an optimally tuned hybrid (PBE-based, with a spin-orbit correction) gives tetragonal BaWS4 (barium tungsten sulfide) (space group I41/acd) a computed energy difference ΔEg between the smallest direct and fundamental band gaps using the optimally tuned (OT) hybrid of 0.00 eV.
an optimally tuned hybrid (PBE-based, with a spin-orbit correction) predicts that tetragonal BaPdSnS4 (barium palladium tin sulfide) (space group I4/mcm) has a computed energy difference ΔEg between the smallest direct and fundamental band gaps using the optimally tuned (OT) hybrid of 0.04 eV.
an optimally tuned hybrid (PBE-based, with a spin-orbit correction) gives AlSb (aluminum antimonide) a computed energy difference ΔEg between the smallest direct and fundamental band gaps using the optimally tuned (OT) hybrid of 0.54 eV.
an optimally tuned hybrid (PBE-based, with a spin-orbit correction) gives Hg2CdZnS4 (space group P2) a computed energy difference ΔEg between the smallest direct and fundamental band gaps using the optimally tuned (OT) hybrid of 0.00 eV.
an optimally tuned hybrid (PBE-based) gives chalcopyrite-type BeSiP2 a computed energy difference ΔEg between the smallest direct and fundamental band gaps using the optimally tuned (OT) hybrid of 0.00 eV, an optimally tuned αSR of 23.7 % and a WF spread Ω for the orbital used to tune the hybrid of 2.99 Å².
an optimally tuned hybrid (PBE-based) predicts that hexagonal BN (space group P63/mmc) has a computed energy difference ΔEg between the smallest direct and fundamental band gaps using the optimally tuned (OT) hybrid of 0.02 eV, an optimally tuned αSR of 31.4 % and a WF spread Ω for the orbital used to tune the hybrid of 1.33 Å².
an optimally tuned hybrid (PBE-based, with a spin-orbit correction) predicts that LiCuSc2Se4 (space group Pm) has a computed energy difference ΔEg between the smallest direct and fundamental band gaps using the optimally tuned (OT) hybrid of 0.25 eV.
an optimally tuned hybrid (PBE-based, with a spin-orbit correction) gives HgAl2S4 (space group P-42c) a computed energy difference ΔEg between the smallest direct and fundamental band gaps using the optimally tuned (OT) hybrid of 0.16 eV.
an optimally tuned hybrid (PBE-based) predicts that monoclinic CaSi7N10 (space group Pc) has a computed energy difference ΔEg between the smallest direct and fundamental band gaps using the optimally tuned (OT) hybrid of 0.13 eV, an optimally tuned αSR of 28.4 % and a WF spread Ω for the orbital used to tune the hybrid of 1.37 Å².
an optimally tuned hybrid (PBE-based, with a spin-orbit correction) gives MgHgCdZnTe4 (space group I-4) a computed energy difference ΔEg between the smallest direct and fundamental band gaps using the optimally tuned (OT) hybrid of 0.00 eV.
an optimally tuned hybrid (PBE-based, with a spin-orbit correction) gives orthorhombic AcInO3 (actinium indium oxide) (space group Pnma) a computed energy difference ΔEg between the smallest direct and fundamental band gaps using the optimally tuned (OT) hybrid of 0.00 eV.
an optimally tuned hybrid (PBE-based, with a spin-orbit correction) predicts that orthorhombic Ba2PbSi2O6(SO4) (space group Pnma) has a computed energy difference ΔEg between the smallest direct and fundamental band gaps using the optimally tuned (OT) hybrid of 0.42 eV.
an optimally tuned hybrid (PBE-based) predicts that orthorhombic TbMgAlTe4 (terbium magnesium aluminum telluride) (space group Pnma) (remark: 4f levels left out) has a computed energy difference ΔEg between the smallest direct and fundamental band gaps using the optimally tuned (OT) hybrid of 0.00 eV, an optimally tuned αSR of 38.5 % and a WF spread Ω for the orbital used to tune the hybrid of 3.07 Å².
an optimally tuned hybrid (PBE-based, with a spin-orbit correction) predicts that orthorhombic AgSbO3 (space group Pmma) has a computed energy difference ΔEg between the smallest direct and fundamental band gaps using the optimally tuned (OT) hybrid of 0.23 eV.
an optimally tuned hybrid (PBE-based, with a spin-orbit correction) gives GaAl5O9 (space group P3c1) a computed energy difference ΔEg between the smallest direct and fundamental band gaps using the optimally tuned (OT) hybrid of 0.02 eV.
an optimally tuned hybrid (PBE-based, with a spin-orbit correction) gives tetragonal BeSnP2 (beryllium tin phosphide) (space group P-4m2) a computed energy difference ΔEg between the smallest direct and fundamental band gaps using the optimally tuned (OT) hybrid of 0.86 eV.
an optimally tuned hybrid (PBE-based, with a spin-orbit correction) gives monoclinic LiAg2CuSi2S6 (space group Pc) a computed energy difference ΔEg between the smallest direct and fundamental band gaps using the optimally tuned (OT) hybrid of 0.03 eV.
an optimally tuned hybrid (PBE-based, with a spin-orbit correction) gives triclinic Cu2ZnSnSeS3 (space group P1) a computed energy difference ΔEg between the smallest direct and fundamental band gaps using the optimally tuned (OT) hybrid of 0.00 eV.
an optimally tuned hybrid (PBE-based) predicts that triclinic Mg2S2Cl3 (space group P-1) has a computed energy difference ΔEg between the smallest direct and fundamental band gaps using the optimally tuned (OT) hybrid of 0.10 eV, an optimally tuned αSR of 42.3 % and a WF spread Ω for the orbital used to tune the hybrid of 5.54 Å².
an optimally tuned hybrid (PBE-based, with a spin-orbit correction) predicts that Rb3Ba5TiNb2VO15(O2) (space group P1) has a computed energy difference ΔEg between the smallest direct and fundamental band gaps using the optimally tuned (OT) hybrid of 0.01 eV.
an optimally tuned hybrid (PBE-based, with a spin-orbit correction) predicts that orthorhombic KSnOF3 (space group Pnma) has a computed energy difference ΔEg between the smallest direct and fundamental band gaps using the optimally tuned (OT) hybrid of 0.00 eV.
an optimally tuned hybrid (PBE-based, with a spin-orbit correction) gives trigonal BaPbSnTeSe2 (space group P3m1) a computed energy difference ΔEg between the smallest direct and fundamental band gaps using the optimally tuned (OT) hybrid of 0.00 eV.
an optimally tuned hybrid (PBE-based, with a spin-orbit correction) gives orthorhombic InAsO4 (space group Cmcm) a computed energy difference ΔEg between the smallest direct and fundamental band gaps using the optimally tuned (OT) hybrid of 0.17 eV.
an optimally tuned hybrid (PBE-based, with a spin-orbit correction) predicts that Na2Mo3O10 (space group C2/c) has a computed energy difference ΔEg between the smallest direct and fundamental band gaps using the optimally tuned (OT) hybrid of 0.00 eV.